cristobalite-like GeSe2 [I-42d], Cu on Ge's site by r2SCAN+rVV10 -> shortest Cu–Se bond length, q = +2 2.39 Å, displacement of Cu from the lattice site in charge state +2 1.87 Å, shortest Cu–Se bond length, q = -2 2.37 Å, displacement of Cu from the lattice site in charge state -2 0.02 Å, shortest Cu–Se bond length, q = -3 2.37 Å, displacement of Cu from the lattice site in charge state -3 0.03 Å